Simulation summary

RuOsPO5 (C2/c) | DFT-r2SCAN | calculated band gap Eg: 0.0 eV
W5Mo (No. 123) | r2SCAN+SOC | calculated band gap Eg: 0.0 eV
Sr3Au2Sn (No. 123) | HSE12 | calculated band gap Eg: 0.0 eV
BeS (No. 136) | DFT-HSE06 | calculated band gap Eg: 4.3 eV [experiment: BeS (F-43m): band gap = 5.5 eV]
Pd2NiAu3Sn6 (C2/m), (100) surface, 10.8 Å film | DFT-r2SCAN | calculated band gap Eg: 0.0 eV
MoAs2(110) (No. 36), 9.3 Å slab | MS1 | calculated band gap Eg: 0.0 eV [experiment: bulk MoAs2 (C2/m): band gap = 0 eV (a metal, no gap)]
Y2Rh2Zn(010) (No. 71), 11.6 Å slab | HSE03 | calculated band gap Eg: 0.0 eV
HfSe5 (Cmcm), sheet, 1 layer | BEEF-vdW | calculated band gap Eg: 0.0 eV
Fe4Pt3Ni2 (No. 12) | BEEF-vdW | calculated band gap Eg: 0.0 eV
ZrSnS4 (Imma), (110) surface, 7.7 Å film | HSE03 | calculated band gap Eg: 1.5 eV
ordered Mg0.25Cd0.5Hg0.25Te(11-20) (No. 156), 4.6 Å slab | DFT-PBEsol | calculated band gap Eg: 2.2 eV
Ba8Sr6Ir(11-20) (No. 148), 11.4 Å slab | r2SCAN+D3(BJ)-ATM | calculated band gap Eg: 0.0 eV
CoGe2(101) (No. 140), 9.4 Å slab | DFT-HSE06 | calculated band gap Eg: 0.0 eV [experiment: bulk CoGe2 (phase not stated): band gap = 0 eV (metallic, no gap)]
ordered IrSbSe0.75S0.25 (No. 146) | revM11 | calculated band gap Eg: 6.8 eV
Bi2SeO6 (Ccce), (110) surface, 10.7 Å film | HISS+SOC | calculated band gap Eg: 4.2 eV
Ca3PbH2(110) (No. 63), 13.9 Å slab | BEEF-vdW (remark: doubtful: the gap is so narrow that the bands may be crossed or inverted) | calculated band gap Eg: 0.0 eV
HfZrCuSi4 (Cmcm) | HISS | calculated band gap Eg: 0.0 eV
CaGeO3(001) (No. 15), 10.7 Å slab | DFT-HSE06 | calculated band gap Eg: 4.6 eV
V4Fe5Al (P4/mmm), (110) surface, 6.0 Å film | DFT-r2SCAN (remark: doubtful) | calculated band gap Eg: 0.0 eV
Hf2TiC2 (C2/m), (010) surface, 9.2 Å film | DFT-HSE06 | calculated band gap Eg: 0.0 eV
FeIr2Pt, (100) film, about 8 Å thick, with Ru for the outermost Fe | DFT-PBEsol | calculated band gap Eg: 0.0 eV
FrAsSe3(100) (No. 4), 19.8 Å slab | DFT-HSE06 | calculated band gap Eg: 1.5 eV
Hf2GaN(10-10) (No. 194), 8.3 Å slab | r2SCAN+SOC | calculated band gap Eg: 0.0 eV
Ga4NP2Sb(11-20) (No. 156), 7.6 Å slab | DFT-HSE06 | calculated band gap Eg: 1.4 eV